Task: estimate the r2SCAN+rVV10 result for the reaction Ta(NMe2)5 → Ta(NMe2)4* + NMe2* (Ta(NMe2)5 = pentakis(dimethylamido)tantalum) on bare Mo(110) surface (supercell area of 1.12 nm²) (remark: not checked against measurements).
Answer: energy of the adsorbed products relative to the separated reactants, with surface annealing -3.31 eV

Task: estimate the r2SCAN+rVV10 result for the reaction O-H* + MoF6 → O-MoF5* + HF at a full inhibitor layer of butylphosphonic acid (bound by BuPO3H2 + OH* → PC4H10O3* + H2O; 3.4 per nm²), less one molecule per cell, on amorphous SiO₂ film surface with an areal OH density of 4.1/nm² (supercell area of 1.45 nm²) (remark: not checked against measurements; one patch of a glass that a learned potential made; the slab has a lower form).
Answer: reaction energy to the adsorbed products, relative to the separated reactants -0.09 eV

Task: estimate the r2SCAN+rVV10//rev-vdW-DF2 result for the reaction Co(cyclo[CCHCHCHCH])* → Co* + cyclo[CCHCHCHCH]* on Si-terminated CoSi2(111) (remark: this method puts whole depositions too far uphill).
Answer: reaction energy with each species adsorbed separately 0.36 eV

Q: What does RPBE//rev-vdW-DF2 give for decomposition of adsorbed Si(CH₃)₂ to adsorbed SiCH₃ and adsorbed CH₃ on the Cu(111) surface (remark: not checked against measurements)?
A: The reaction energy with each species adsorbed separately is 0.85 eV.

Task: estimate the r2SCAN+rVV10//rev-vdW-DF2 result for the reaction RuO(CH2CHCHCH2)* → Ru(CH2CHCHCH2)* + O* on Ru(10-15) (remark: this method puts whole depositions too far uphill; a bond is so stretched that an adsorbate may be little more than its pieces).
Answer: reaction energy with each species adsorbed separately -0.50 eV

Q: What does rev-vdW-DF2//r2SCAN+rVV10 give for the reaction [CH3O3S]* + MoCl5 → Cl* + [CH3O3S]MoCl4 at a full inhibitor layer of methanesulfonic acid (bound by MeSO3H + NH2* → CH3SO3* + NH3; 3.4 per nm²), less one molecule per cell, on amorphous Si3N4 with 4.3 NH2 and 4.3 NH per nm² (1.16 nm² cell) (remark: not checked against measurements; its edge-sharing tetrahedra may be unusually reactive; one patch of a glass that a learned potential made; the slab has a lower form)?
A: The reaction energy to the adsorbed products, relative to the separated reactants is -0.07 eV and the ΔE, separated reactants → separated products is 0.42 eV.

Q: What does rev-vdW-DF2 give for the reaction Ir(C2H4)2(Cp)* + H* → Ir(C2H4)2* + CpH* on Ir(111) (remark: this method puts whole depositions too far uphill)?
A: The reaction energy with each species adsorbed separately is -2.37 eV.

Q: What does r2SCAN+rVV10 give for the reaction O-H* + HfCl4 → O-HfCl3* + HCl at a full inhibitor layer of 3-hexyne (bound by hexyne + H* → C6H11*; 2.7 per nm²) on amorphous MoO₃ with 4.1 OH/nm² (model of the native oxide on Mo) (supercell area of 1.46 nm²) (remark: not checked against measurements; one patch of a glass that a learned potential made)?
A: The ΔE, separated reactants → separated products is 0.57 eV.

Q: What does r2SCAN+rVV10//rev-vdW-DF2 give for *HCHO → *CH₂ + *O on Al₃Ti(110) (Al-terminated) (remark: not checked against measurements)?
A: The reaction energy with each species adsorbed separately is -1.91 eV.

Q: What does rev-vdW-DF2//r2SCAN+rVV10 give for the reaction Cl* + H* → HCl(g) (recombinative desorption) with one atom from each of two neighbouring top atoms that aren't dimerised (SiH-Cl and SiH-H) on Si(001)-2×1:H (otherwise fully H-covered) at +3.0% in-plane strain (surface supercell of 2.51 nm²) (remark: not checked against measurements)?
A: The ΔE_rxn (separated products) is 0.96 eV, the surface reaction energy excluding product desorption is 0.84 eV and the energy required to desorb the gaseous product is 0.12 eV.

Q: What does RPBE//rev-vdW-DF2 give for the dissociation of cyclo[CH₂CH₂CH₂CH₂CHCH]* into cyclo[CH₂CH₂CH₂CHCHCH]* and H* on the Si-terminated (112) surface of tetragonal MoSi₂ (remark: not checked against measurements)?
A: The reaction energy with each species adsorbed separately is -0.06 eV.

Task: estimate the HSE06-D3(BJ)//r2SCAN+rVV10 result for the reaction [C6H5N]H* + Mo(NMe2)4 → [C6H5N]Mo(NMe2)3* + HNMe2 (Mo(NMe2)4 = tetrakis(dimethylamido)molybdenum) at a full inhibitor layer of aniline (bound by aniline + OH* → C6H6N* + H2O; 4.5 per nm²), less one molecule per cell, on amorphous Al₂O₃ film surface with an areal OH density of 7.2/nm² (supercell area of 1.11 nm²) (remark: not checked against measurements; one patch of a glass that a learned potential made; the slab has a lower form).
Answer: reaction energy to the adsorbed products, relative to the separated reactants 1.66 eV

Task: estimate the rev-vdW-DF2 result for the dissociation of adsorbed Mo(NH₂)Br₃ into adsorbed Mo(NH)Br₃ and H on Mo/N-terminated β-Mo₂N(001) (remark: this method puts whole depositions too far uphill; the program warned about an electronic state).
Answer: reaction energy with each species adsorbed separately 0.01 eV

Q: What does rev-vdW-DF2 give for *Ta(CH₃)₃Cl → *Ta(CH₃)₃ + *Cl on TaSi₂(10-12) (Si-terminated) (remark: this method puts whole depositions too far uphill; the surface itself rearranges)?
A: The reaction energy with each species adsorbed separately is -0.64 eV.

Task: estimate the rev-vdW-DF2 on r2SCAN+rVV10 geometries result for the reaction Si-H + HF → Si-F + H2 of one molecule with one Si-H bond in a-SiN:H with 20 at.% H (Si₄₄N₆₂H₂₆ model) (one 1.48 Å bond selected for low TS energy, d(Si–H) = 1.48 Å and d(Si–N) = 1.69, 1.72, 1.78 Å at the attacked Si, leaving H bonded to 1 Si) (remark: the same calculation in r2SCAN+rVV10 missed its lab check on reaction energies; the glass is a bond-switching model).
Answer: reaction energy (relative to the gas-phase molecule and pristine glass, by-product in the gas phase, negative if exothermic) -1.41 eV

Q: What does r2SCAN+rVV10//rev-vdW-DF2 give for Ni–ligand bond scission on Al/Ni-terminated NiAl(110) (Ni(cyclo[C(CHCH₃)CHCHCHCH])* → Ni* + cyclo[C(CHCH₃)CHCHCHCH]*) (remark: this method puts whole depositions too far uphill)?
A: The reaction energy with each species adsorbed separately is 1.09 eV.

Task: estimate the RPBE//rev-vdW-DF2 result for the reaction Ti(CH3CH(CH3)O)2* + H* → Ti(CH3CH(CH3)O)* + CH3CH(CH3)OH* on Si-terminated C49-TiSi2(021) (axes a < c < b) (remark: this method puts whole depositions too far uphill; the surface itself rearranges).
Answer: reaction energy with each species adsorbed separately 0.54 eV

Task: estimate the RPBE//rev-vdW-DF2 result for the reaction Al(acac)* → Al* + acac* on Al/Rh-terminated RhAl(110) (acac: acetylacetonate) (remark: this method puts whole depositions too far uphill).
Answer: reaction energy with each species adsorbed separately 2.48 eV

Task: estimate the rev-vdW-DF2//r2SCAN+rVV10 result for the reaction Mo(PhEt)2 → C16H19Mo* + H* (by C-H scission; Mo(PhEt)2 = bis(ethylbenzene)molybdenum) at a full inhibitor layer of ethanol (bound by EtOH → C2H5O* + ½ H2; 6.7 per nm²) on bare W(110) surface (supercell area of 1.48 nm²) (remark: not checked against measurements).
Answer: reaction energy to the adsorbed products, relative to the separated reactants 1.10 eV

Task: estimate the rev-vdW-DF2 result for the reaction ScCp3* + H* → ScCp2* + CpH* on Al/Sc-terminated Al3Sc(111) (remark: this method puts whole depositions too far uphill).
Answer: reaction energy with each species adsorbed separately -0.03 eV

Q: What does r2SCAN+rVV10//rev-vdW-DF2 give for PF* → F* + P* on the Si-terminated (011) facet of RhSi (MnP structure type, axes b < a < c) (remark: not checked against measurements)?
A: The reaction energy with each species adsorbed separately is -1.43 eV.

Task: estimate the rev-vdW-DF2 result for the surface reaction MoI₄* + Si* → MoI₃* + SiI* on the Si-terminated Mo₃Si(110) surface (remark: this method puts whole depositions too far uphill).
Answer: reaction energy with each species adsorbed separately -0.47 eV

Task: estimate the optB88-vdW//rev-vdW-DF2 result for the reaction SiH3CH3* → CH3* + SiH3* on Si-terminated IrSi(011) (axes b < a < c) precovered with 3.2 (Cp) per nm² (A = 1.57 nm²) (remark: not checked against measurements).
Answer: reaction energy with each species adsorbed separately -1.20 eV

Q: What does optB88-vdW//rev-vdW-DF2 give for CH₂CH* → C₂H₂* + H* on Co/Si-terminated CoSi(100) (remark: not checked against measurements)?
A: The reaction energy with each species adsorbed separately is 0.91 eV.

Task: estimate the rev-vdW-DF2 result for the reaction C2H2* → 2 CH* on Rh(111) (remark: not checked against measurements).
Answer: reaction energy with each species adsorbed separately -0.46 eV

Task: estimate the r2SCAN+rVV10//rev-vdW-DF2 result for the reaction CH3CC* → CH2CC* + H* on Si-terminated NiSi2(111) (remark: not checked against measurements).
Answer: reaction energy with each species adsorbed separately 0.09 eV

Q: What does RPBE//r2SCAN+rVV10 give for the etch step (*Ge)2(*GeH)GeH + F(g) → (*Ge)2(*GeH)Ge• + HF(g) (F• taking H) on hydrogen-passivated Ge(100)-2×1 surface with one hydrogen atom on each dimer atom (in-plane cell area of 1.28 nm²) (remark: not checked against measurements)?
A: The E(separated products) − E(separated reactants) is -2.99 eV, the reaction energy ΔEr (free reactants to adsorbed products, desorption excluded) is -2.98 eV and the E_des of the gaseous product is -0.01 eV.

Q: What does rev-vdW-DF2//r2SCAN+rVV10 give for the reaction Cl* + H* → HCl(g) (recombinative desorption) at the two atoms of one dimer (Ge-Cl and Ge-H) on otherwise H-covered Si(001)-2×1, with its top three layers of Ge (surface supercell of 2.36 nm²) (remark: not checked against measurements)?
A: The ΔE_rxn (separated products) is 1.70 eV, the surface reaction energy excluding product desorption is 1.44 eV and the energy required to desorb the gaseous product is 0.26 eV.

Task: estimate the RPBE//rev-vdW-DF2 result for the surface reaction CH₃CCHCCH₂* → CH₂CCHCCH₂* + H* on the Si-terminated PtSi(011) surface (axes b < a < c) (remark: not checked against measurements).
Answer: reaction energy with each species adsorbed separately 0.81 eV

Task: estimate the rev-vdW-DF2 result for AlH₂* -> AlH* + H* on γ-TiAl(110) with Al termination (remark: this method puts whole depositions too far uphill).
Answer: reaction energy with each species adsorbed separately -0.57 eV

Q: What does r2SCAN on r2SCAN+rVV10 geometries give for the reaction Si-C + NH3 → Si-NH2 + H-C of one molecule with one Si-C bond in amorphous SiBCN containing 8 atomic percent hydrogen (modeled as Si₂₈B₂₄N₅₄C₈H₁₀) (attack on Si bonded to 3 N and 1 C, cleaving one 1.93 Å bond to C that carries 2 B and 2 Si, at 95°, 112° and 129° to that bond, site chosen for low TS energy) (remark: the same calculation in r2SCAN+rVV10 missed its lab check on reaction energies; the glass is a bond-switching model; this glass's gap and easiest reactions may be those of defects)?
A: The product-state energy with the free molecule plus empty glass as the zero of energy (negative = more stable) is -0.35 eV.